| Compound | Symmetry | System | lab value | Functional | Remark | Result |
|---|---|---|---|---|---|---|
| AgAlTe2 | I-42d | Hg substituting for Ag, 12.5% Hg | - | HSE06 | - | calculated gap between filled and empty levels 0.000 eV; largest spin moment on one atom 0.248 μB |
| orthorhombic Sb2Se3 | Pnma | isolated sheet, 1 layer | bulk Sb2Se3 (orthorhombic, Pnma): band gap 1.2 eV (0 K, approximate) | HSE06@PBE | - | calculated band gap 1.3 eV |
| C14 Co2Ta | - | (10-10) facet, 8.1 Å film | - | PET-OMAD-S (machine-learned potential) | - | surface energy 2.8 J/m2 |
| monoclinic ordered AlTe0.25Se0.375S0.375 | Cm | isolated sheet, 1 layer | - | r2SCAN+D3(BJ) | doubtful | ionization energy 5.5 eV |